First-principles data

We ran rev-vdW-DF2//r2SCAN+rVV10 on initially bare rutile TiO2(110), after replacing 0.9 O per nm² by S (1.15 nm² cell) (remark: sensitive to the slab's thickness) and found that its change in the vacuum level from the unmodified surface, with potentials aligned deep in the slab is 0.10 eV.
When the reaction O-H* + O-ZrBr3* → (O)2ZrBr2* + HBr (later ligand exchange; following O-H* + ZrBr4 → O-ZrBr3* + HBr; the grafted Zr is bonded to two O and one OH of the surface) on hydroxylated m-ZrO2(-111) with 4.5 bridging OH groups per nm² (1.33 nm² supercell) is calculated with r2SCAN+rVV10 (remark: may be largely strain; the initial surface has a lower form), the ΔZPE of reaction (to separated products) is -0.16 eV.
We ran rev-vdW-DF2 on CH3CH2I* dissociation to CH3CHI* + H* on I/Ir(111) with 4.8 I atoms/nm² (supercell area of 1.03 nm²) (remark: this method missed its lab check on clean surfaces' barriers; an adsorbed state may be short-lived) and found that its activation energy of the reverse reaction from the separately adsorbed products is 0.83 eV.
We ran HSE06 ΔSCF on r2SCAN+rVV10 geometries on a surface Ga atom (bonded to 3 O, and to N of the adsorbate; level with the adsorbate-free surface's top heavy atom; Ga-O 1.82 to 1.95 Å, Ga-adsorbate N 2.01 Å) beside reacted SiMe2(NMe2)2 (split into C4H12NSi (on Ga and O) and C2H6N (on Ga)) on clean β-Ga2O3(010) surface (adsorbed at an areal density of 0.73/nm²) (remark: its lab check passed, but had no case like this; the surface is metastable, as it has a lower form; other products may be lower) and found that its binding energy offset of the gallium 2p3/2 photoemission peak from the substrate's own peak is 0.68 eV.
When the aqueous cleavage of the Hf-O bond of Hf(OH)3-OHf(OH)3 (a cluster model of HfO2) by NH2OH (by its O) (3 further explicit waters, etchant at 1 mol/L, a path on which the metal first binds the new group) is calculated with PBE0-D3(BJ)/SMD//B3LYP-D4 (remark: this method missed its lab check; includes the metal's uptake of water; the metal may hold too few waters; forms with a further bridge, which can be much lower, were left out), the first transition-state free energy referenced to the reactants at infinite separation (hafnium–oxygen bond formation, 25 °C) is -50.0 kJ/mol, the relative Gibbs energy ΔG of the intermediate (bond uncleaved, incoming non-water group bound to the metal, 25 °C, separated reactants as zero) is -91.2 kJ/mol, the free energy of the second transition state (Hf–O bond breaking) relative to the isolated reactants at 25 °C is -44.4 kJ/mol and the product-complex free energy at 25 °C, referenced to the free reactants is -63.2 kJ/mol.
We ran PBEsol ΔSCF on r2SCAN+rVV10 geometries on an N atom (bonded to 2 C and W, and to Ta of the surface; one of 2 alike) of intact adsorbed W(NtBu)2(NMe2)2 on bare cubic TaN(100), distorted (coverage 0.65 per nm²) (remark: its lab check passed, but had no case like this; the thin slab distorts; the surface is metastable, as it has a lower form; the slab is probably too thin, so it may be 0.4 eV off; at best metastable, as a reacted form is lower; a bond of the surface opens) and found that its N 1s BE (vs. EF, one-point calibration to experiment) is 399.13 eV and its binding energy offset of the nitrogen 1s photoemission peak from the substrate's own peak is 0.49 eV.
We ran r2SCAN+rVV10 on Br adsorbed on clean Rh(111), coverage 8.0 nm⁻² (0.75 nm² supercell) (remark: r2SCAN+rVV10's magnetism here may be an artefact) and found that its mean net atomic charge (Bader) of added Br with 2 Rh neighbours is -0.28 e and its ⟨d(Br–Rh)⟩ for added Br bonded to 2 Rh is 2.518 Å.
We ran optB88-vdW//rev-vdW-DF2 on CH3OH(ads) on HfN(100) with Hf/N termination (remark: the same calculation in rev-vdW-DF2 missed its lab check on binding energies) and found that its ΔG_ads (harmonic approximation, 200 °C, 10 Pa) is 0.22 eV, its ΔG_ads (harmonic approximation, 300 °C, 10 Pa) is 0.46 eV and its ΔG_ads (harmonic approximation, 400 °C, 10 Pa) is 0.69 eV.